We ran phonons alone in PBEsol, at 300 K on orthorhombic Co₄Zr₃Si₄ (Immm, #71) and found that its electron mean free path λ (300 K) is 4.4 nm.